HfZrO4 (P21) by GGA-PBE (remark: doubtful) → hole effective mass m_h* harmonically averaged over directions 2.588 m_e
ZrTiO4 (Cmmm) by GGA-PBEsol → hole effective mass m_h* harmonically averaged over directions 1.994 m_e